Simulation summary

layer of C adatoms on the (10-15) surface of Ru, 1.35 nm² of surface per periodic cell
functional: RPBE//rev-vdW-DF2
remark: the surface itself rearranges; may be far too high, as forms that rebuild the surface were set aside
mean formation energy per adsorbate (14.0 per nm², against CH4(g) and H2(g)): 2.30 eV

adlayer of atomic Si on Si-terminated hexagonal MoSi2(10-11), 1.07 nm² of surface per periodic cell
functional: optB88-vdW//rev-vdW-DF2
remark: not checked against measurements
mean formation energy per adsorbate (15.0 per nm², against SiH4(g) and H2(g)): 0.07 eV

(CH3)3CN adsorbed on Mo(321), 1.11 nm² of surface per periodic cell
functional: RPBE//rev-vdW-DF2
remark: not checked against measurements; a forced packing, past saturation
mean formation energy per adsorbate (5.4 per nm², against CH4(g), NH3(g) and H2(g)): 4.72 eV

Cp adlayer on silicon-terminated CoSi2(111), 1.12 nm² of surface per periodic cell
functional: RPBE//rev-vdW-DF2
remark: not checked against measurements; lies above a mixture of thinner and denser layers in rev-vdW-DF2; the thin slab's top layer has slid
mean formation energy per adsorbate (4.5 per nm², against CH4(g) and H2(g)): 7.62 eV